Simulation summary

rutile TiO2 with 1 Ti replaced by Bi and 1 O by F in a supercell of 16 formula units, lowest arrangement found, stress-free, space group P1, the ideal rutile cell's axes a ≤ b / DFT (PBEsol) (remark: the same calculation in r2SCAN+rVV10 missed its lab check; the rutile cell can't hold a distortion that may lower it; functionals disagree on whether it's polar; the cell is polar, so this may be a frozen ferroelectric's response; undoped rutile TiO2 comes out much too soft) / soft phonon frequency for polarization along a: 62 cm-1 / frequency of the b-polarised soft phonon: 62 cm-1 / frequency of the soft mode polarized along c: 42 cm-1 / a-axis soft-mode contribution normalized to the a-axis ionic dielectric constant: 0.58 / fraction of the b-axis ionic permittivity due to the soft mode: 0.56 / proportion of the ionic dielectric response along c arising from the soft phonon: 0.69
SrHfO3 perovskite with 1 W on Hf sites and 1 strontium vacancy per 8 f.u., lowest arrangement found, stress-free, space group P1, pseudocubic axes a ≤ b ≤ c / DFT (PBEsol) (remark: the same calculation in r2SCAN+rVV10 missed its lab check; the cell is polar, so this may be a frozen ferroelectric's response) / soft phonon frequency for polarization along a: 63 cm-1 / frequency of the b-polarised soft phonon: 210 cm-1 / frequency of the soft mode polarized along c: 96 cm-1 / a-axis soft-mode contribution normalized to the a-axis ionic dielectric constant: 0.11 / fraction of the b-axis ionic permittivity due to the soft mode: 0.10 / proportion of the ionic dielectric response along c arising from the soft phonon: 0.07
a (001) superlattice of perovskite BaTiO3 and BaSnO3, 1 and 1 cation planes in turn, stress-free, space group Amm2, pseudocubic axes a ≤ b / DFT (PBEsol) (remark: the same calculation in r2SCAN+rVV10 missed its lab check) / soft phonon frequency for polarization along a: 127 cm-1 / frequency of the b-polarised soft phonon: 127 cm-1 / frequency of the soft mode polarized along c: 139 cm-1 / a-axis soft-mode contribution normalized to the a-axis ionic dielectric constant: 0.12 / fraction of the b-axis ionic permittivity due to the soft mode: 0.12 / proportion of the ionic dielectric response along c arising from the soft phonon: 0.26
perovskite BaTiO3 with 2 K for Ba and 1 O vacancy in 8 formula units, lowest arrangement found, stress-free, space group Cm, pseudocubic axes a ≤ b ≤ c / DFT-LDA (remark: the same calculation in r2SCAN+rVV10 missed its lab check; the cell is polar, so this may be a frozen ferroelectric's response) / soft phonon frequency for polarization along a: 161 cm-1 / frequency of the b-polarised soft phonon: 161 cm-1 / frequency of the soft mode polarized along c: 166 cm-1 / a-axis soft-mode contribution normalized to the a-axis ionic dielectric constant: 0.23 / fraction of the b-axis ionic permittivity due to the soft mode: 0.23 / proportion of the ionic dielectric response along c arising from the soft phonon: 0.12
perovskite-type CaTiO3 incorporating 1 Sc on the Ti sublattice and 1 H in the interstices per 8 formula units, lowest arrangement found, stress-free, space group P1, pseudocubic axes a ≤ b ≤ c / DFT (PBEsol) (remark: the same calculation in r2SCAN+rVV10 missed its lab check; the cell is polar, so this may be a frozen ferroelectric's response) / soft phonon frequency for polarization along a: 126 cm-1 / frequency of the b-polarised soft phonon: 65 cm-1 / frequency of the soft mode polarized along c: 150 cm-1 / a-axis soft-mode contribution normalized to the a-axis ionic dielectric constant: 0.30 / fraction of the b-axis ionic permittivity due to the soft mode: 0.76 / proportion of the ionic dielectric response along c arising from the soft phonon: 0.10
anatase-based superlattice with TiO2 and SiO2 layers parallel to the (100) plane, 3 and 1 cation planes in turn, stress-free, space group Pmma, the ideal anatase cell's axes / DFT-LDA (remark: the same calculation in r2SCAN+rVV10 missed its lab check) / soft phonon frequency for polarization along a: 243 cm-1 / frequency of the b-polarised soft phonon: 263 cm-1 / frequency of the soft mode polarized along c: 191 cm-1 / a-axis soft-mode contribution normalized to the a-axis ionic dielectric constant: 0.21 / fraction of the b-axis ionic permittivity due to the soft mode: 0.35 / proportion of the ionic dielectric response along c arising from the soft phonon: 0.10
rutile TiO2 with 1 In for Ti and 1 Sb for Ti in 16 formula units, lowest arrangement found, stress-free, space group Fmm2, the ideal rutile cell's axes a ≤ b / DFT-LDA (remark: the same calculation in r2SCAN+rVV10 missed its lab check; the rutile cell can't hold a distortion that may lower it; functionals disagree on whether it's polar; the cell is polar, so this may be a frozen ferroelectric's response; undoped rutile TiO2 comes out much too soft) / soft phonon frequency for polarization along a: 26 cm-1 / frequency of the b-polarised soft phonon: 26 cm-1 / frequency of the soft mode polarized along c: 57 cm-1 / a-axis soft-mode contribution normalized to the a-axis ionic dielectric constant: 0.57 / fraction of the b-axis ionic permittivity due to the soft mode: 0.57 / proportion of the ionic dielectric response along c arising from the soft phonon: 0.64
coherent, periodic (001) multilayer of perovskite-phase BaTiO3 and CaTiO3, 1 and 1 cation planes in turn, stress-free, space group Aem2, pseudocubic axes a ≤ b / DFT-LDA (remark: the same calculation in r2SCAN+rVV10 missed its lab check; the cell is polar, so this may be a frozen ferroelectric's response) / soft phonon frequency for polarization along a: 123 cm-1 / frequency of the b-polarised soft phonon: 158 cm-1 / frequency of the soft mode polarized along c: 35 cm-1 / a-axis soft-mode contribution normalized to the a-axis ionic dielectric constant: 0.14 / fraction of the b-axis ionic permittivity due to the soft mode: 0.14 / proportion of the ionic dielectric response along c arising from the soft phonon: 0.45
coherent, periodic (110) multilayer of perovskite-phase SrTiO3 and CaTiO3, 2 and 2 cation planes in turn, stress-free, space group P-1, pseudocubic axes a ≤ b / r2SCAN+rVV10 (remark: this method missed its lab check; omits the quantum motion that keeps real SrTiO3 non-polar) / soft phonon frequency for polarization along a: 68 cm-1 / frequency of the b-polarised soft phonon: 57 cm-1 / frequency of the soft mode polarized along c: 84 cm-1 / a-axis soft-mode contribution normalized to the a-axis ionic dielectric constant: 0.90 / fraction of the b-axis ionic permittivity due to the soft mode: 0.95 / proportion of the ionic dielectric response along c arising from the soft phonon: 0.43
Sr4Ti3O10 in the Ruddlesden-Popper structure with potassium on strontium sites and tantalum on titanium sites (1 K and 1 Ta in 2 formula units), lowest arrangement found, stress-free, space group C2, the ideal Ruddlesden-Popper cell's axes a ≤ b / DFT-LDA (remark: the same calculation in r2SCAN+rVV10 missed its lab check) / soft phonon frequency for polarization along a: 130 cm-1 / frequency of the b-polarised soft phonon: 131 cm-1 / frequency of the soft mode polarized along c: 244 cm-1 / a-axis soft-mode contribution normalized to the a-axis ionic dielectric constant: 0.32 / fraction of the b-axis ionic permittivity due to the soft mode: 0.32 / proportion of the ionic dielectric response along c arising from the soft phonon: 0.13
perovskite-type BaZrO3 in which niobium replaces 1 of the zirconium atoms and nitrogen replaces 1 of the oxygen atoms in 8 formula units, lowest arrangement found, stress-free, space group P4, pseudocubic axes a ≤ b ≤ c / DFT (PBEsol) (remark: the same calculation in r2SCAN+rVV10 missed its lab check) / soft phonon frequency for polarization along a: 100 cm-1 / frequency of the b-polarised soft phonon: 100 cm-1 / frequency of the soft mode polarized along c: 117 cm-1 / a-axis soft-mode contribution normalized to the a-axis ionic dielectric constant: 0.26 / fraction of the b-axis ionic permittivity due to the soft mode: 0.26 / proportion of the ionic dielectric response along c arising from the soft phonon: 0.34
16-formula-unit rock-salt MgO supercell with 1 Sc_Mg and 1 Li_Mg, lowest arrangement found, stress-free, space group I4/mmm, pseudocubic axes a ≤ b ≤ c / r2SCAN+rVV10 (remark: this method missed its lab check) / soft phonon frequency for polarization along a: 358 cm-1 / frequency of the b-polarised soft phonon: 358 cm-1 / frequency of the soft mode polarized along c: 350 cm-1 / a-axis soft-mode contribution normalized to the a-axis ionic dielectric constant: 0.15 / fraction of the b-axis ionic permittivity due to the soft mode: 0.15 / proportion of the ionic dielectric response along c arising from the soft phonon: 0.29
zinc-doped anatase TiO2 (16 f.u. cell, 1 Ti → Zn, 1 additional Zn inserted interstitially), lowest arrangement found, stress-free, space group Pmm2, the ideal anatase cell's axes a ≤ b / r2SCAN+rVV10 (remark: this method missed its lab check; functionals give different space groups; the cell is polar, so this may be a frozen ferroelectric's response) / soft phonon frequency for polarization along a: 43 cm-1 / frequency of the b-polarised soft phonon: 221 cm-1 / frequency of the soft mode polarized along c: 326 cm-1 / a-axis soft-mode contribution normalized to the a-axis ionic dielectric constant: 0.53 / fraction of the b-axis ionic permittivity due to the soft mode: 0.31 / proportion of the ionic dielectric response along c arising from the soft phonon: 0.18
perovskite-type BaTiO3 in which calcium replaces 2 of the barium atoms and hafnium replaces 2 of the titanium atoms in 8 formula units, one quasi-random cell, stress-free, space group Cm, pseudocubic axes a ≤ b ≤ c / DFT-LDA (remark: the same calculation in r2SCAN+rVV10 missed its lab check; the cell is polar, so this may be a frozen ferroelectric's response) / soft phonon frequency for polarization along a: 69 cm-1 / frequency of the b-polarised soft phonon: 69 cm-1 / frequency of the soft mode polarized along c: 166 cm-1 / a-axis soft-mode contribution normalized to the a-axis ionic dielectric constant: 0.14 / fraction of the b-axis ionic permittivity due to the soft mode: 0.14 / proportion of the ionic dielectric response along c arising from the soft phonon: 0.10
rutile-structured TiO2 with Ti-site co-substitution of 3 Ta and 1 Li per 16-f.u. supercell, lowest arrangement found, stress-free, space group Cm, the ideal rutile cell's axes a ≤ b / DFT-LDA (remark: the same calculation in r2SCAN+rVV10 missed its lab check; the rutile cell can't hold a distortion that may lower it; functionals disagree on how polar it is; the cell is polar, so this may be a frozen ferroelectric's response; undoped rutile TiO2 comes out much too soft) / soft phonon frequency for polarization along a: 55 cm-1 / frequency of the b-polarised soft phonon: 55 cm-1 / frequency of the soft mode polarized along c: 40 cm-1 / a-axis soft-mode contribution normalized to the a-axis ionic dielectric constant: 0.17 / fraction of the b-axis ionic permittivity due to the soft mode: 0.17 / proportion of the ionic dielectric response along c arising from the soft phonon: 0.79
anatase TiO2:Y,Mo (2 Y and 1 Mo at Ti sites, 16-formula-unit cell), lowest arrangement found, stress-free, space group P1, the ideal anatase cell's axes a ≤ b / r2SCAN+rVV10 (remark: this method missed its lab check; the cell is polar, so this may be a frozen ferroelectric's response) / soft phonon frequency for polarization along a: 251 cm-1 / frequency of the b-polarised soft phonon: 250 cm-1 / frequency of the soft mode polarized along c: 309 cm-1 / a-axis soft-mode contribution normalized to the a-axis ionic dielectric constant: 0.20 / fraction of the b-axis ionic permittivity due to the soft mode: 0.41 / proportion of the ionic dielectric response along c arising from the soft phonon: 0.12